Calculated properties

[transition-state theory on HSE06-D3(BJ)//r2SCAN+rVV10] chlorine-passivated (2×1) reconstruction of the silicon (001) surface, outside the reaction site, reaction GaCl3(g) → GaCl2* + Cl* (dissociative adsorption) at the two atoms of one dimer (bare Si and bare Si), periodic surface cell, 2.36 nm² (remark: r2SCAN+rVV10 missed its lab check on barriers; the saddle may be that of another motion): decadic logarithm of the rate per available site in 1/s, from the gas phase over the barrier, at 1 Torr and 1000 °C = 4.1, log10(k/s⁻¹) from the adsorbed state at 400 °C = 9.4, log10(k/s⁻¹) from the adsorbed state at 600 °C = 10.2, log10(k/s⁻¹) from the adsorbed state at 800 °C = 10.7, log10(k/s⁻¹) from the adsorbed state at 1000 °C = 11.1
[r2SCAN] amorphous In-Ga-Zn oxide (In:Ga:Zn = 3:1:1), O atom (bonded to 3 In and 1 Ga; 2.70 Å from the defect) at an O vacancy holding one H (charge +1; as H on metal; the missing O was bonded to 3 In; nearest metals In at 2.0 Å, In at 2.1 Å, In at 2.2 Å, In at 3.2 Å and Ga at 3.6 Å) (remark: such values missed their lab check; a learned potential made the glass): NQCC C_Q for ¹⁷O = 1.72 MHz, ηQ = 0.08
[r2SCAN] substitutional W on Al sites at the (112)[1-10] symmetric tilt grain boundary of θ-phase CuAl2, solute replacing Al at 1.1 Å from the GB plane, coverage of 1 atom per 0.83 nm² (remark: not checked against measurements): solute segregation energy, referenced to a substitutional site in bulk CuAl2 (negative values favour segregation) = -0.55 eV
[PBEsol] Ce-substituted Pca2₁ ZrO2, 12.5% of cation sites, no applied stress, one SQS realization with cell contents Zr28Ce4O64 (remark: not checked against measurements): mean electronic dielectric constant = 5.83
[rev-vdW-DF2//r2SCAN+rVV10] amorphous SiO2 surface with an OH density of 4.1 nm⁻², reaction O-H* + (O)2Si(OEt)2* → (O)3Si(OEt)* + EtOH (later ligand exchange; following O-H* + Si(OEt)4 → O-Si(OEt)3* + EtOH and then O-H* + O-Si(OEt)3* → (O)2Si(OEt)2* + EtOH; the grafted Si is bonded to two O of the surface), periodic surface cell, 1.45 nm² (remark: not checked against measurements; may be largely strain; one patch of a glass that a learned potential made): reaction energy ΔEr to the isolated products = 1.56 eV, reaction energy, final state = products on the surface before desorption = 0.79 eV, E_des (product) = 0.77 eV
[r2SCAN+rVV10] HfCl4 adsorbed on amorphous Si2N2O with 1.7 NH2, 3.4 OH and 3.4 NH per nm², coverage 0.85 per nm², intact (remark: one small patch, and a learned potential made the glass; the surface is metastable, as it has a lower form): E_def,surf = 0.80 eV, deformation energy of the adsorbate = 0.95 eV, interaction term of the adsorption energy, with adsorbate and surface in their deformed geometries = -3.56 eV, non-local van der Waals contribution to the adsorption energy = -0.43 eV, zero-point energy change upon adsorption (ΔZPE) = 0.02 eV, highest harmonic vibrational frequency of the adsorbate = 362 cm-1
[rev-vdW-DF2] Ru(C2H5)(CO)2* fragmentation step giving Ru(C2H5)(CO)* + CO* on an Ru(10-15) slab (remark: this method missed its lab check): energy barrier for the surface reaction from the adsorbed initial state = 0.06 eV
[LAK + Boltzmann transport] fcc Rh(111) with one adsorbed H atom per cell, 100 Å² surface cell (remark: the same calculation in r2SCAN missed its lab check): diffuse scattering fraction 1 - p (0 for specular scattering) = 0.676, one surface's contribution to (ρ − ρ0)d in a thick film = 3.50 μΩ cm nm, per-defect diffuse scattering cross section = 2.2 Å², increase in ρt over the clean surface, normalized to 1 defect per nm² = 0.11 μΩ cm nm
[r2SCAN + T-matrix and Boltzmann transport] ZnInGaO4 (R3m), P replacing In, ordered approximant, 1e20 defects/cc, each with charge +2, excl. free-carrier scattering, directional avg. (remark: this method missed its lab check on dopants that give free carriers; the defect's scattering is probably a little low; the real, disordered material conducts heat much less well): phonon thermal conductivity at 300 K with mean free paths limited to 20 nm by boundary scattering = 4.80 W m⁻¹ K⁻¹, phonon thermal conductivity at 300 K with mean free paths limited to 100 nm by boundary scattering = 8.09 W m⁻¹ K⁻¹, phonon thermal conductivity at 300 K with mean free paths limited to 1000 nm by boundary scattering = 13.7 W m⁻¹ K⁻¹
[ωB97X-D3(BJ)] gas-phase reaction Si(OCH3)3(CH2CH2CH3) + C6H5OH → Si(OCH3)2(OC6H5)(CH2CH2CH3) + CH3OH, second reactant: a molecular model of a phenolic hydroxyl; surface modeled: an oxidised carbon mask, or a resist: entropy of the singlet transition state relative to the separated reactants at 298 K and 1 bar = -206.3 J/(mol K), ΔZPVE from the separated reactants to the singlet TS = 0.9 kJ mol⁻¹
[HSE06 ΔSCF on r2SCAN+rVV10 geometries] bare monoclinic HfO2(-111), Si atom (bonded to 4 Cl, and to O of the surface) of intact adsorbed SiCl4, coverage 0.76 per nm² (remark: not checked against measurements; at best metastable, as a reacted form is lower): XPS chemical shift of Si 2p3/2 vs. Si bonded to 4 Cl in SiCl4(g) = -1.81 eV
[r2SCAN+rVV10] (0001)-oriented β-Si3N4 with 6.0 NH2 and 6.0 NH surface species per nm², band of the symmetric N-H stretch of weakly hydrogen-bonded NH2 bonded to Si (2 modes per cell) at the reacting site before the step N-H* + SiMe2(NMe2)2 → N-SiMe(NMe2)2* + CH4, supercell cross-section 1.5 nm² (remark: not checked against measurements): IR intensity per cell with the field normal to the surface = 0.0 km/mol
[HSE06 (relaxed in HSE06)] interstitial O in amorphous In-Ga-Zn oxide (In:Ga:Zn = 1:2:1), at a site where it rests at charge 0 as a peroxide ion, with O bonded to Ga at 1.89 Å, Zn at 2.09 Å, and O bonded to Zn at 2.03 Å, In at 2.16 Å, Fermi level at the conduction band minimum, against ½O2 (remark: a learned potential made the glass; not checked against measurements, and a related check on crystals missed; one site in one model): formation energy of the defect in the 0 charge state = 0.83 eV, formation energy of the defect in the -2 charge state = -1.47 eV
[RPBE//rev-vdW-DF2] elementary step MoHF5* + * → MoF5* + H* on Mo(110) (remark: this method puts whole depositions too far uphill): reaction energy at infinite separation of the adsorbed species = -0.90 eV
[B2GP-PLYP-D3(BJ)//ωB97X-D3(BJ)] gas-phase dissociation Hf(NHMe)4 → Hf(NHMe)3 + NHMe (remark: not checked against measurements): bond dissociation energy at 0 K = 4.32 eV
[LAK ΔSCF on r2SCAN geometries] amorphous Ga2O3, Ga atom (with a share of the trapped electrons; neighbours O at 1.86, 1.87 and 1.93 Å; nearest metal Ga at 2.39 Å; 2.81 Å from the defect) at interstitial H (charge -1; as a hydroxyl; nearest metals Ga at 2.5 Å, Ga at 2.5 Å, Ga at 2.8 Å, Ga at 3.0 Å and Ga at 3.0 Å) (remark: not checked against measurements; a learned potential made the glass; metals trap two of the electrons, and in HSE06 such forms are almost never as stable as charge +1; includes a lasting rearrangement of the glass; without the cell's charged background, about 0.2 eV higher per unit of positive charge): Ga 2p XPS binding energy shift vs. the mean over Ga atoms in the defect-free film = -0.71 eV
[ωB97M(2)//PBE0-D3(BJ)] the gas-phase reaction Mn(C5Me5)2 → Mn(C5Me5) + C5Me5 (remark: not checked against measurements; the functionals disagree widely; far from the other functionals): bond dissociation energy at 298 K (as an enthalpy) = 438.1 kJ mol⁻¹
[PBE0-D3(BJ)/SMD//B3LYP-D4] the aqueous cleavage of the Si-H bond of Si(OSiH3)(SiH3)(OH)-H (a cluster model of silicon with oxygen) by F⁻, 3 further explicit waters, etchant at 1 mol/L, associative path (remark: this method missed its lab check; the change with temperature is unreliable): log10 of the reaction rate per bond in 1/s from the Eyring equation at 80 °C with 1 M etchant = 2.0
[optB88-vdW//r2SCAN+rVV10] clean tungsten (110) surface, reaction Hf(NEtMe)4 → Hf(NEtMe)3* + NEtMe* (Hf(NEtMe)4 = tetrakis(ethylmethylamido)hafnium) at a full inhibitor layer of butylphosphonic acid (bound by BuPO3H2 → PC4H10O3* + ½ H2; 5.4 per nm²), less one molecule per cell,, simulation cell cross-section 1.48 nm² (remark: not checked against measurements; a surface atom is drawn up, over an unknown barrier; from a constrained structure, not a true saddle; its electronic state is in doubt; the inhibitors move aside, over an unknown barrier; the reference layer relaxed to a lower form): transition-state energy relative to the separated reactants = 10.69 eV, activation energy Ea referenced to the adsorbed state = 11.66 eV, inhibitor-induced shift in transition-state energy (inhibited minus uninhibited surface, each at its best site) = 13.37 eV
[PBEsol at r2SCAN's lattice] zinc-blende Si0.5Ge0.5 (F-43m), H interstitial adjacent to a Si vacancy, ordered alloy host, Cs-symmetric defect with charge 0: bond length r(H–Ge) at the defect centre (64-site cell, one-point Brillouin-zone sampling) = 1.565 Å
[r2SCAN+rVV10] TiN (100) surface, bare before adsorption, with 22.4 × 10¹⁴ H atoms/cm² adsorbed, 0.71 nm^2 surface supercell (remark: a rebuilt layer, which a real surface needn't reach): mean q_Bader(N) before modification, lifted surface N bonded to 3 added H atoms = -1.78 e, final mean Bader charge on lifted surface N with 3 bonds to added H = -1.19 e, average length on the unmodified surface of the back bonds to Ti that stay intact, for surface N later lifted and bonded to 3 added H = 2.117 Å, final mean length of the N–Ti back bonds that survive modification, for surface N lifted and bonded to 3 added H = 2.239 Å
[r2SCAN+rVV10] m-phase Hf0.5Zr0.5O2 with P21/c symmetry, Hf16Zr16O64 SQS supercell, one configuration, matched to the polar phase's (111) plane at 0% biaxial strain, own lowest-energy orientation (remark: the monoclinic phase is strongly distorted): mean atomic charge of Hf from Bader analysis = 2.73 e, mean atomic charge of Zr from Bader analysis = 2.69 e, mean atomic charge of O from Bader analysis = -1.36 e
[HISS] H_i defect in amorphous In-Ga-Zn oxide, cation ratio In:Ga:Zn = 3:2:1, 174-atom supercell, sample 8, EF at the CBM, referenced to ½H2 (remark: a learned potential made the glass; not checked against measurements; includes a lasting rearrangement of the glass): E_form at the most stable site (OH beside 2 trapped e⁻, q = -1) = -0.08 eV
[r2SCAN] a-In-Ga-O (cation ratio In:Ga = 1:2), In atom (bonded to 5 O at 2.07 to 2.21 Å), pristine, quenched model 2 (remark: such values missed their lab check, which had only other elements; a learned potential made the glass): C_Q(¹¹⁵In) = -186 MHz, ηQ = 0.86
[rev-vdW-DF2] CH2C adsorbed on Al/Ni-terminated NiAl(110): q_Bader(ads) = -1.30 e, ΔΦ_ads at an area of 0.94 nm² per adsorbate = -0.21 eV, highest harmonic wavenumber of the adsorbate = 3027 cm-1
[HSE06] amorphous SiO2 on rutile SnO2(101), O atom (bonded to 2 Si at 1.60 to 1.61 Å with an angle of 138°; 6.4 Å into the amorphous SiO2 from the interface) in a stack (remark: one small model of the interface): ground-state O partial charge from intrinsic atomic orbitals = -0.93 e
[ωB97M-V//ωB97X-D3(BJ)] dissociative electron attachment to gas-phase CF3CF2CH3 forming CF3⁻ and CH3CF2, parent molecule: 1,1,1,2,2-pentafluoropropane (remark: not checked against measurements): minimum energy thermochemically required for the reaction at 0 K = 2.33 eV
[LAK ΔSCF on r2SCAN geometries] amorphous In-Ga-Zn oxide (In:Ga:Zn = 1:4:1), nearest metal to an H on metal at interstitial H (charge -1) (remark: not checked against measurements; a learned potential made the glass; some sites include a lasting rearrangement of the glass; most sites probably have a lower form): 1σ spread of the Ga 2p core-level binding-energy shift over 6 sites where that atom is Ga = 0.18 eV
[r2SCAN] the Σ51 (551)[1-10] symmetric tilt grain boundary in fcc Ag: shortest silver-silver distance = 2.64 Å
[CCSD(T)//ωB97X-D3(BJ)] gaseous GeMe3(OH), name: hydroxytrimethylgermane (remark: not checked against measurements): vertical ionization potential = 10.08 eV, adiabatic ionization energy = 9.26 eV
[optB88-vdW//rev-vdW-DF2] the reaction 1/2 Ni2Si(s) + SiH2I2(g) → NiSi(s) + 1/2 SiI4(g) + H2(g) (remark: not checked against measurements): E_elec(products) − E_elec(reactants) = -0.24 eV, Gibbs free energy of reaction at 200 °C and 1 bar partial pressure of each gas = -0.41 eV, Gibbs free energy of reaction at 300 °C and 1 bar partial pressure of each gas = -0.43 eV, Gibbs free energy of reaction at 400 °C and 1 bar partial pressure of each gas = -0.47 eV
[RPBE ΔSCF on r2SCAN+rVV10 geometries] adsorbate-free Co(0001), surface Co atom (bonded to 9 Co, and to Si of the adsorbate; level with the adsorbate-free surface's top heavy atom; one of 2 alike) beside the adsorbed product of the step SiMe3* → SiMe2* + Me* (earlier: SiMe3(NMe2) dissociates at its bond to NMe2), θ = 1.19 nm⁻² (remark: its lab check passed, but had no case like this; its calibration, in a metal, may not carry over; the product may have lower forms; about the mean of a spin-split line): Co 2p3/2 core-electron binding energy (CEBE) from EF on a scale anchored to one measured line = 778.22 eV